DFT results

tetragonal intermetallic Pd5HgIn4 (P4/mmm) was studied in DFT-r2SCAN, where its density equals 11.34 g/cm³, its energy above competing phases equals 23 meV/atom, its cohesive energy equals 3.56 eV/atom and its states at Fermi level equals 0.32 per eV per atom.

Within DFT-r2SCAN, hexagonal Y3CuGeO7 (P63) is found to have a density of 5.84 g/cm³ and a cohesive energy of 6.23 eV/atom.

LaRhIn (P-62m) was studied in DFT-PBEsol, where its density equals 8.80 g/cm³ and its states at Fermi level equals 0.83 per eV per atom.

As measured, CuAu (tetra-auricupride, P4/mmm) has a density of 15.03 g/cm³. L10 CuAu (P4/mmm) was studied in DFT-r2SCAN, where its density equals 14.89 g/cm³, its energy above competing phases equals -8 meV/atom, its cohesive energy equals 3.71 eV/atom and its states at Fermi level equals 0.28 per eV per atom.

Within DFT-r2SCAN, SrCo2Ge2 (I4/mmm) is found to have a density of 6.50 g/cm³, an energy above competing phases of -19 meV/atom, a cohesive energy of 4.16 eV/atom and a states at Fermi level of 0.29 per eV per atom.

monoclinic Zr2TiBr6 (zirconium titanium bromide) (Cm) was studied in rev-vdW-DF2, where its density equals 5.44 g/cm³ and its energy above competing phases equals 15 meV/atom.

rhombohedral CuScO2 was studied in r2SCAN+rVV10, where its density equals 4.63 g/cm³, its energy above competing phases equals 21 meV/atom and its cohesive energy equals 6.13 eV/atom.

Within DFT-r2SCAN, trigonal ZrV2O6Br2 (P-3m1) is found to have a density of 3.61 g/cm³, an energy above competing phases of 25 meV/atom and a cohesive energy of 5.64 eV/atom.

Within DFT-PBEsol, cubic IrPtP (iridium platinum phosphide) (F-43m) is found to have a density of 15.84 g/cm³ and a states at Fermi level of 0.66 per eV per atom.

orthorhombic TbRu2CP (Cmcm) was studied in DFT-r2SCAN, where its density equals 9.20 g/cm³, its energy above competing phases equals -43 meV/atom and its states at Fermi level equals 0.31 per eV per atom.

Experimentally, NaIO3 (orthorhombic, Pnma) has a density of 4.28 g/cm³ (298 K). Within DFT-r2SCAN, rhombohedral NaIO3 (R3c) is found to have a density of 4.21 g/cm³, an energy above competing phases of 32 meV/atom and a cohesive energy of 3.10 eV/atom.

Within DFT-r2SCAN, tetragonal LaOsSi3 (lanthanum osmium silicide) (I4mm) is found to have a density of 7.48 g/cm³, an energy above competing phases of 2 meV/atom, a cohesive energy of 5.86 eV/atom and a states at Fermi level of 0.37 per eV per atom.

monoclinic In2TeSe2 (Cc) was studied in r2SCAN+rVV10, where its density equals 5.43 g/cm³, its energy above competing phases equals 14 meV/atom and its cohesive energy equals 3.21 eV/atom.

Within r2SCAN+rVV10, orthorhombic Be(N3)Cl (Pnna) is found to have a density of 1.61 g/cm³, an energy above competing phases of 324 meV/atom and a cohesive energy of 4.34 eV/atom.

Within DFT-PBEsol, CaMg6B2 (P3m1) is found to have a density of 2.00 g/cm³ and a states at Fermi level of 0.40 per eV per atom.

Within DFT-PBEsol, tetragonal intermetallic CaPd2Ga2 (I4/mmm) is found to have a density of 6.95 g/cm³ and a states at Fermi level of 0.46 per eV per atom.